Simulation summary

crystal	space group	case	method	remark	result
germanium disulfide (010) surface	Fdd2	15.0 Å thick	PBEsol	-	ionisation energy 6.2 eV
BaLi2As2	I4/mmm	calcium-for-lithium substitution, substituted fraction x = 1/18	HSE06	-	calculated widest gap in the density of states around EF 0.600 eV; calculated E_LUMO − E_HOMO 0.000 eV
Nb2TaGe2 (100) surface	P4/mbm	3.4 Å thick	r2SCAN	-	density of states N(E) averaged over approximately EF ± 0.2 eV 0.928 states/eV per atom
In5Rb6GeAs6	P1	distant pair	optB86b-vdW	-	calculated E_LUMO − E_HOMO 0.000 eV
ZnAuRh2Ba4 (11-20) surface	P-6m2	4.5 Å thick	PBEsol+DMFT	-	maximum PM-phase persistent d-shell moment 0.085 μB; largest instantaneous d-shell moment m_inst 0.905 μB; quasiparticle mass enhancement 1.024
MoTa8	I4/mmm	-	PET-MAD-S 1.6 (machine-learned potential)	-	C44 56.84 GPa; Poisson's ratio (Hill) 0.349; polycrystalline longitudinal sound velocity 3.635 km/s; polycrystalline transverse sound velocity 1.751 km/s; Debye temperature from elastic constants 224.1 K
Ni7IrGeSi7	Pm	zinc-for-nickel substitution (site 7 of 7), substituted fraction x = 1/14	HSE06	-	density of states N(E) averaged over approximately EF ± 0.4 eV 0.213 states/eV per atom
Hf2CSe (11-20) surface	R3m	10.1 Å thick	r2SCAN	-	workfunction 3.8 eV
Ir3Ca5O12	P-62m	iron-for-iridium substitution, substituted fraction x = 1/6	r2SCAN	-	near-EF spin polarization 13.30 %; total spin magnetic moment of the cell 1.679 μB; largest on-site spin moment 3.424 μB
Rb4CsBr5	Immm	-	LDA	doubtful: it includes the strain energy of another functional's geometry	formation energy -2.0 eV atom⁻¹
CuCo3Nb2	R-3m	neutral niobium vacancy, 24-atom cell, chemical potentials of the pure elements	HSE06	doubtful: it includes the strain energy of another functional's geometry	E_f -7.1 eV
La6CuSe5	C2/m	-	PET-OMat-S (machine-learned potential)	-	bulk elastic modulus 61 GPa
GaIn3Co2Y4	Cm	-	PBEsol	-	density 6.758 g/cc; mean distance to the closest neighbouring atom 2.662 Å; lattice parameter a 11.23 Å; unit cell dimension b 3.696 Å; c 11.28 Å; cell angle beta (conventional cell) 111.2 degrees
LaMnRuP2	I-4m2	neutral La vacancy, 25-atom cell, from the pure elements	r2SCAN	-	E_f 4.1 eV
Fe3Si	P63/mmc	In substituting for Si, 25% In	HISS	-	density of states N(E) averaged over approximately EF ± 0.4 eV 0.279 states/eV per atom; near-EF spin polarization -18.65 %; total spin magnetic moment of the cell 35.6 μB; largest on-site spin moment 3.152 μB
CuSc3 (010) surface	Immm	9.5 Å thick	rVV10	-	density of states N(E) averaged over approximately EF ± 0.2 eV 1.913 states/eV per atom